We ran r2SCAN ΔSCF on a Ga atom (neighbours O at 1.86, 1.93, 1.94, 1.97 and 2.01 Å; nearest metal Ga at 3.13 Å) in a-In-Ga-O (cation ratio In:Ga = 3:1) (defect-free, quenched sample 5) (remark: not checked against measurements; a learned potential made the glass) and found that its Ga 2p core-level binding energy shift relative to the Ga average in the defect-free film is -0.35 eV.
We ran HSE06 + one-dimensional multiphonon theory on the iron interstitial in m-HfO2 (net spin 3 μB at charge +3 and 4 μB at charge +2) (remark: a lower electronic state was found; the host also self-traps holes; the repulsion is overstated; such values missed their lab check badly, and real capture can be far faster) and found that its σ_p (direct multiphonon, 300 K, q = +2) is 2.4e-20 cm², its σ_p (direct multiphonon, 150 K, q = +2) is 5.1e-22 cm², its σ_p (direct multiphonon, 450 K, q = +2) is 1.5e-19 cm², its C_p (300 K, direct multiphonon capture, defect charge q = +2 before capture) is 1.6e-13 cm³/s and its thermal activation energy of σ_p near 300 K, hole capture by the defect in charge state +2 is 0.13 eV.